Simulation summary

Crystal, Space group, Functional, Remark, Maximum local magnetic moment [μB], net magnetization [T], Magnitude of the spin polarisation of the Fermi-level density of states [%], Energy by which FM order is favored over the best competing order [meV per magnetic atom]
NiGeF₇, I4/m, r²SCAN+U+rVV10, the magnetic order is undecided, 1.16, 0.11, 100, 0.1
FeMnMo, P4₁22, r2SCAN, -, 2.84, 0.68, 15, -51
Pd₅CaC₃, P3̄, r2SCAN, the magnetic order is undecided, 0.22, 0.03, 12, 0.0
VSb2Se6, P-31m, r²SCAN+rVV10, -, 1.67, 0.00, 0.00, -127.3